Calculated properties

compound	symmetry	case	functional	remark	result
VFe₄AlSi₂	R3m, #160	-1.6% [0001] uniaxial strain	r²SCAN	-	mean ε_trans 0.407 %
C₂₈H₂₄N₂O₄S₄	P-1, #2	-	HSEsol	-	computed Eg (direct) 1.931 eV
CaRhCoP2	I-4m2	-	BLYP	-	DOS within ~0.2 eV of EF 0.633 states/eV per atom; spin polarization around the Fermi energy 12.60 %; largest local spin magnetic moment μ_spin 0.430 Bohr magnetons
Ti₅Al	Cmmm, #65	(001) in-plane biaxial strain of -1.6%	PBEsol	doubtful: the average over energy may be far from the value at the Fermi level itself, and can even change the other way	DOS within ~0.2 eV of EF 1.269 states/eV per atom
B4P3As	P3m1	-	rMGGAC	-	mh* (harmonic average over directions) 0.323 m₀
Li₂BaNb₂O₇	I4/mmm, #139	-	SCAN	-	electron band mass 0.44 m₀
Cs₂AgBiBr₆	Fm-3m, #225	(111) in-plane biaxial strain of +1%	PBEsol	-	energy difference ΔE with respect to the unstrained lattice 0.639 meV per atom; avg. in-plane stress (+ = tension) 0.311 GPa
Mg₂Cd₅S₅Se₂	Cm, #8	-	PBEsol	-	cell volume per atom 25 A^3/atom